hydroxylated α-cristobalite SiO<sub>2</sub>(101) (single silanols, 4.9 OH/nm²), band of the Si-O stretch of OH bonded to Si (mixed with the bend of OH bonded to Hf and Si; bend of OH bonded to Si; the higher in wavenumber of 2 such; one mode per cell) at the reacting site after the step Hf-O-H* + SiH3(NiPr2) → Hf-O-SiH3* + HNiPr2 (earlier: HfCl4 binds at O-H and loses Cl as HCl, then H2O replaces the grafted group's Cl with OH, releasing HCl (three times)), cell area 1.6 nm² by DFT-PBEsol (remark: the product may have lower forms) => average bond length for the stretching mode 1.621 Å